First-principles data

[r2SCAN ΔSCF on r2SCAN+rVV10 geometries] clean (100)-oriented TiN surface, surface Ti atom (bonded to H and 5 N; 0.1 Å above the adsorbate-free surface's top heavy atom) beside reacted HI (split into I (on Ti) and H (on Ti)), surface coverage 0.86 nm⁻² (remark: its lab check passed, but had no case like this; other products may be lower): binding energy offset of the titanium 2p3/2 photoemission peak from the substrate's own peak = 0.28 eV, initial-state contribution to the Ti 2p3/2 core-level shift relative to the substrate peak = 0.20 eV, Ti 2p3/2 final-state shift vs. the substrate line = 0.08 eV
[RPBE ΔSCF on r2SCAN+rVV10 geometries] bare, unpassivated (001) surface of the C54 polymorph of TiSi₂, surface Ti atom (bonded to 7 Si, and to O of the adsorbate; 0.1 Å below the adsorbate-free surface's top heavy atom; one of 2 alike) beside reacted SO2 (split into 2 × O (on Si and Ti) and S (on Si and Ti)), surface coverage 0.64 nm⁻² (remark: its lab check passed, but had no case like this; the thin slab distorts; the surface is metastable, as it has a lower form; other products may be lower): binding energy offset of the titanium 2p3/2 photoemission peak from the substrate's own peak = 0.46 eV
[PBEsol ΔSCF on r2SCAN+rVV10 geometries] fluorinated anatase TiO2(101), with 5.2 terminal F and 5.2 bridging F per nm², surface Ti atom (bonded to 2 F and 3 O, and to 2 O of the adsorbate; 1.0 Å below the adsorbate-free surface's top heavy atom) beside intact adsorbed acetylacetone (enol), coverage 0.86 per nm² (remark: its lab check passed, but had no case like this; a bond of the surface opens; less sure, as electrons probably drifted into a level that the hole pulls down; less sure for a transition metal in a compound): binding energy offset of the titanium 2p3/2 photoemission peak from the substrate's own peak = 0.76 eV
[PBEsol ΔSCF on r2SCAN+rVV10 geometries] hydroxylated rutile SnO2(110), with 4.7 terminal OH and 4.7 bridging OH per nm², Ti atom (in Cl3Ti; bonded to 3 Cl, and to 2 O of the surface) of the adsorbed product of the step O-H* + TiCl4 → O-TiCl3* + HCl, coverage 0.78 per nm² (remark: not checked against measurements; the product may have lower forms; less sure for a transition metal in a compound): Ti 2p3/2 binding energy shift relative to Ti bonded to 4 Cl in gas-phase TiCl₄ = -2.24 eV